DFT results

crystal; space group; method; remark; result
hexagonal Ti4PbGe; P-6m2, no. 187; vdW-DF3-opt2; doubtful: it includes the strain energy of another functional's geometry; alloy formation enthalpy from the P63/mmc parent compounds Ti2Ge and Ti2Pb 57.12 meV atom⁻¹
rhombohedral Lu3MoO6; R-3, no. 148; PBEsol; doubtful; directionally averaged hole effective mass (harmonic mean) 7.307 m0